An ultrathin sheet of FeOCl (Pmmn) (number of layers: 3) was studied in DFT-r2SCAN (remark: not the ground state), where its E_vac − E_VBM equals 6.94 eV.
Within DFT (LDA), the (001) face of reidite (ZrSiO4) (I4_1/a) (t_film = 8.0 Å) is found to have an E_vac − E_VBM of 7.73 eV.
GeSiO4 (001) (P2_1/c) (t_film = 7.0 Å) was studied in DFT (LDA), where its E_vac − E_VBM equals 7.43 eV.
An ultrathin sheet of As4S3Se3 (Cm) (1-layer) was studied in DFT (LDA), where its E_vac − E_VBM equals 5.53 eV.
Within vdW-DF-C09, the (110) surface of KH (Fm-3m) (15.9 Å film) is found to have an E_vac − E_VBM of 3.10 eV.
Within PW91, the (001) surface of rutile MgF2 (P42/mnm) (4.5 Å film) is found to have an E_vac − E_VBM of 7.57 eV.
A (001) film of CuAsS (about 11 Å thick, with Li for the outermost As) was studied in PBE+D4, where its E_vac − E_VBM equals 4.41 eV.
The (111) surface of vacancy-ordered double perovskite Rb2SnBr6 (Fm-3m) (19.1 Å film) was studied in DFT-PBEsol, where its E_vac − E_VBM equals 6.27 eV.
BiNaSSe (100) (Pmn2_1) (t_film = 6.3 Å) was studied in PBE0@PBE, where its E_vac − E_VBM equals 5.37 eV.
Experimentally, BiSeI (Pnma) has an ionisation energy of 6.3 eV (approximate, BiOI contamination on sample surface). Within DFT-PBE, BiSeI (010) (Pnma) (t_film = 6.3 Å) is found to have an E_vac − E_VBM of 5.53 eV.
Within DFT-PBEsol, SnGe4Si (100) (Imm2) (slab thickness 8.2 Å, H-passivated) is found to have an E_vac − E_VBM of 4.44 eV.
Within DFT-PBE, an ultrathin sheet of WS2 is found to have an E_vac − E_VBM of 5.72 eV.